Simulation summary

## nitrided SiO₂/Si(001), Si atom (bonded to 4 O at 1.60 to 1.61 Å; 4.0 Å into the amorphous SiO2 from the interface) in a stack
DFT-HSE06 results
remark: one small model of the interface
intrinsic-atomic-orbital (IAO) charge of Si (ground state): 1.84 e